[r2SCAN] orthorhombic FeCo6Ga5 (Cmmm): √⟨u²⟩ per Cartesian component for Fe at 0 K = 0.039 Å, √⟨u²⟩ per Cartesian component for Co at 0 K = 0.040 Å, √⟨u²⟩ per Cartesian component for Ga at 0 K = 0.038 Å
[r2SCAN] hexagonal SrGaAsO (P63mc): √⟨u²⟩ per Cartesian component for Sr at 0 K = 0.042 Å, √⟨u²⟩ per Cartesian component for Ga at 0 K = 0.042 Å, √⟨u²⟩ per Cartesian component for As at 0 K = 0.041 Å, √⟨u²⟩ per Cartesian component for O at 0 K = 0.059 Å
[r2SCAN] trigonal Ce2N2Se (P-3m1): √⟨u²⟩ per Cartesian component for Ce at 0 K = 0.031 Å, √⟨u²⟩ per Cartesian component for N at 0 K = 0.059 Å, √⟨u²⟩ per Cartesian component for Se at 0 K = 0.041 Å
[r2SCAN] Ba2Mg2CuP3 (P63/mmc): √⟨u²⟩ per Cartesian component for Ba at 0 K = 0.039 Å, √⟨u²⟩ per Cartesian component for Mg at 0 K = 0.057 Å, √⟨u²⟩ per Cartesian component for Cu at 0 K = 0.051 Å, √⟨u²⟩ per Cartesian component for P at 0 K = 0.052 Å
[r2SCAN] monoclinic silver(II) oxide (P21/c): √⟨u²⟩ per Cartesian component for Ag at 0 K = 0.042 Å, √⟨u²⟩ per Cartesian component for O at 0 K = 0.059 Å
[r2SCAN] orthorhombic Ba2VN3 (Cmce): √⟨u²⟩ per Cartesian component for Ba at 0 K = 0.038 Å, √⟨u²⟩ per Cartesian component for V at 0 K = 0.037 Å, √⟨u²⟩ per Cartesian component for N at 0 K = 0.064 Å
[r2SCAN] tetragonal ScRuSbO6 (P42nm): √⟨u²⟩ per Cartesian component for Sc at 0 K = 0.040 Å, √⟨u²⟩ per Cartesian component for Ru at 0 K = 0.029 Å, √⟨u²⟩ per Cartesian component for Sb at 0 K = 0.028 Å, √⟨u²⟩ per Cartesian component for O at 0 K = 0.053 Å
[r2SCAN+U] BaMn2O4 (P21/m): √⟨u²⟩ per Cartesian component for Ba at 0 K = 0.037 Å, √⟨u²⟩ per Cartesian component for Mn at 0 K = 0.040 Å, √⟨u²⟩ per Cartesian component for O at 0 K = 0.057 Å
[r2SCAN+rVV10] monoclinic Na(H3PO4)(HSO4) (P21): √⟨u²⟩ per Cartesian component for Na at 0 K = 0.071 Å, √⟨u²⟩ per Cartesian component for H at 0 K = 0.132 Å, √⟨u²⟩ per Cartesian component for P at 0 K = 0.050 Å, √⟨u²⟩ per Cartesian component for S at 0 K = 0.048 Å, √⟨u²⟩ per Cartesian component for O at 0 K = 0.070 Å
[r2SCAN] cubic AgMnCr4Se8 (F-43m): √⟨u²⟩ per Cartesian component for Ag at 0 K = 0.044 Å, √⟨u²⟩ per Cartesian component for Mn at 0 K = 0.047 Å, √⟨u²⟩ per Cartesian component for Cr at 0 K = 0.044 Å, √⟨u²⟩ per Cartesian component for Se at 0 K = 0.042 Å
[r2SCAN+U] monoclinic MnP2O7 (P21): √⟨u²⟩ per Cartesian component for Mn at 0 K = 0.035 Å, √⟨u²⟩ per Cartesian component for P at 0 K = 0.039 Å, √⟨u²⟩ per Cartesian component for O at 0 K = 0.057 Å
[r2SCAN+U] tetragonal CoZrSbO6 (P42nm): √⟨u²⟩ per Cartesian component for Co at 0 K = 0.039 Å, √⟨u²⟩ per Cartesian component for Zr at 0 K = 0.034 Å, √⟨u²⟩ per Cartesian component for Sb at 0 K = 0.029 Å, √⟨u²⟩ per Cartesian component for O at 0 K = 0.054 Å
[r2SCAN] α-BaZn2As2: √⟨u²⟩ per Cartesian component for Ba at 0 K = 0.041 Å, √⟨u²⟩ per Cartesian component for Zn at 0 K = 0.048 Å, √⟨u²⟩ per Cartesian component for As at 0 K = 0.042 Å
[r2SCAN] rhombohedral Rb2Hf3OF12 (R-3m): √⟨u²⟩ per Cartesian component for Rb at 0 K = 0.053 Å, √⟨u²⟩ per Cartesian component for Hf at 0 K = 0.028 Å, √⟨u²⟩ per Cartesian component for O at 0 K = 0.051 Å, √⟨u²⟩ per Cartesian component for F at 0 K = 0.061 Å
[r2SCAN] tetragonal RbLaMo2O8 (P4/nnc): √⟨u²⟩ per Cartesian component for Rb at 0 K = 0.054 Å, √⟨u²⟩ per Cartesian component for La at 0 K = 0.034 Å, √⟨u²⟩ per Cartesian component for Mo at 0 K = 0.037 Å, √⟨u²⟩ per Cartesian component for O at 0 K = 0.065 Å
[r2SCAN] tetragonal MnGaGe (P4/nmm): √⟨u²⟩ per Cartesian component for Mn at 0 K = 0.045 Å, √⟨u²⟩ per Cartesian component for Ga at 0 K = 0.046 Å, √⟨u²⟩ per Cartesian component for Ge at 0 K = 0.043 Å
[r2SCAN] monoclinic AgAlGe2O6 (C2/c): √⟨u²⟩ per Cartesian component for Ag at 0 K = 0.052 Å, √⟨u²⟩ per Cartesian component for Al at 0 K = 0.046 Å, √⟨u²⟩ per Cartesian component for Ge at 0 K = 0.037 Å, √⟨u²⟩ per Cartesian component for O at 0 K = 0.062 Å
[r2SCAN] CsPuTeO6 (Imma): √⟨u²⟩ per Cartesian component for Cs at 0 K = 0.056 Å, √⟨u²⟩ per Cartesian component for Pu at 0 K = 0.026 Å, √⟨u²⟩ per Cartesian component for Te at 0 K = 0.029 Å, √⟨u²⟩ per Cartesian component for O at 0 K = 0.062 Å
[r2SCAN] cubic Na3SbO3 (I-43m): √⟨u²⟩ per Cartesian component for Na at 0 K = 0.063 Å, √⟨u²⟩ per Cartesian component for Sb at 0 K = 0.037 Å, √⟨u²⟩ per Cartesian component for O at 0 K = 0.062 Å
[r2SCAN+rVV10] orthorhombic Sr2MgAs2 (Cmc21): √⟨u²⟩ per Cartesian component for Sr at 0 K = 0.045 Å, √⟨u²⟩ per Cartesian component for Mg at 0 K = 0.058 Å, √⟨u²⟩ per Cartesian component for As at 0 K = 0.044 Å
[r2SCAN+U] tetragonal Ca6MoO8 (I4/mmm): √⟨u²⟩ per Cartesian component for Ca at 0 K = 0.045 Å, √⟨u²⟩ per Cartesian component for Mo at 0 K = 0.031 Å, √⟨u²⟩ per Cartesian component for O at 0 K = 0.055 Å
[r2SCAN+rVV10] SrLaAgSe3 (Pnma): √⟨u²⟩ per Cartesian component for Ag at 0 K = 0.046 Å, √⟨u²⟩ per Cartesian component for Sr at 0 K = 0.047 Å, √⟨u²⟩ per Cartesian component for La at 0 K = 0.037 Å, √⟨u²⟩ per Cartesian component for Se at 0 K = 0.044 Å
[r2SCAN] cubic MnCu3 (Pm-3m): √⟨u²⟩ per Cartesian component for Mn at 0 K = 0.043 Å, √⟨u²⟩ per Cartesian component for Cu at 0 K = 0.044 Å
[r2SCAN] cubic Sc3GaO (Pm-3m): √⟨u²⟩ per Cartesian component for Sc at 0 K = 0.046 Å, √⟨u²⟩ per Cartesian component for Ga at 0 K = 0.043 Å, √⟨u²⟩ per Cartesian component for O at 0 K = 0.052 Å
[r2SCAN+U+rVV10] orthorhombic KMnBr3 (Pnma): √⟨u²⟩ per Cartesian component for K at 0 K = 0.068 Å, √⟨u²⟩ per Cartesian component for Mn at 0 K = 0.053 Å, √⟨u²⟩ per Cartesian component for Br at 0 K = 0.051 Å
[r2SCAN] orthorhombic barium monogermanide (Cmcm): √⟨u²⟩ per Cartesian component for Ba at 0 K = 0.041 Å, √⟨u²⟩ per Cartesian component for Ge at 0 K = 0.047 Å
[r2SCAN] NaBO2 (R-3c): √⟨u²⟩ per Cartesian component for Na at 0 K = 0.068 Å, √⟨u²⟩ per Cartesian component for B at 0 K = 0.057 Å, √⟨u²⟩ per Cartesian component for O at 0 K = 0.064 Å
[r2SCAN] Gd2W2O9 (P-1): √⟨u²⟩ per Cartesian component for Gd at 0 K = 0.032 Å, √⟨u²⟩ per Cartesian component for W at 0 K = 0.027 Å, √⟨u²⟩ per Cartesian component for O at 0 K = 0.057 Å
[r2SCAN] trigonal AgRuTeO6 (P-31c): √⟨u²⟩ per Cartesian component for Ag at 0 K = 0.043 Å, √⟨u²⟩ per Cartesian component for Ru at 0 K = 0.033 Å, √⟨u²⟩ per Cartesian component for Te at 0 K = 0.032 Å, √⟨u²⟩ per Cartesian component for O at 0 K = 0.057 Å
[r2SCAN+rVV10] monoclinic CrNb2S6 (C2/m): √⟨u²⟩ per Cartesian component for Cr at 0 K = 0.044 Å, √⟨u²⟩ per Cartesian component for Nb at 0 K = 0.044 Å, √⟨u²⟩ per Cartesian component for S at 0 K = 0.049 Å
[r2SCAN] cubic Rb3BiO3 (P213): √⟨u²⟩ per Cartesian component for Rb at 0 K = 0.053 Å, √⟨u²⟩ per Cartesian component for Bi at 0 K = 0.038 Å, √⟨u²⟩ per Cartesian component for O at 0 K = 0.073 Å
[r2SCAN] hexagonal AuIrS2 (P63/mmc): √⟨u²⟩ per Cartesian component for Au at 0 K = 0.038 Å, √⟨u²⟩ per Cartesian component for Ir at 0 K = 0.025 Å, √⟨u²⟩ per Cartesian component for S at 0 K = 0.041 Å